{"compound": "O-vacancy defect close to the Al2O3 (amorphous)/SnO(001) heterointerface", "system": "within a-Al2O3, 3.8 Å beyond interface 2, first shell of 3 Al", "method": "HSE06+D3(BJ)", "remark": "one site in one model; this method missed its lab check", "isotropic Al-27 hyperfine coupling of the atom with the most spin (charge state +1) [MHz]": 686.1}